K₄Sn₂Ge₂As₂SbP (Pm) (superlattice period 2 + 2) was studied in DFT-PBEsol, where its formation energy from the elements equals -0.31 eV/atom.
Within PET-OMat-S (machine-learned potential), AuIn₄Sb (R3̄m) is found to have a formation energy from the elements of -0.11 eV/atom.
Within DFT (LDA), hexagonal lanthana (P3̄m1) (remark: doubtful: it includes the strain energy of another functional's geometry) is found to have a formation energy from the elements of -3.71 eV/atom. When it is measured, the formation enthalpy is -1793.7 kJ/mol (A-type, 298 K).
Pd₃AuIn (C2/c) was studied in DFT-HSE06, where its formation energy from the elements equals -0.51 eV/atom.
MgFePd₂ (Pmmm) was studied in DFT-PBEsol (remark: not the ground state), where its formation energy from the elements equals -0.30 eV/atom.
Within WC, RbScSeS (Pm) (superlattice period 1 + 1) (remark: doubtful: it includes the strain energy of another functional's geometry) is found to have a formation energy from the elements of -1.68 eV/atom.
MoNi3 (P63/mmc) was studied in DFT-HSE06 (remark: doubtful: it includes the strain energy of another functional's geometry), where its formation energy from the elements equals 0.15 eV/atom.
Within MACE-MPA-0 (machine-learned potential), Ge2SnPbC2 (Imm2) (1 + 1 superlattice) (remark: doubtful: the cells may differ in a second way, such as a distortion that only some of them made, so their differences needn't come from the stated change) is found to have a formation energy from the elements of 0.72 eV/atom.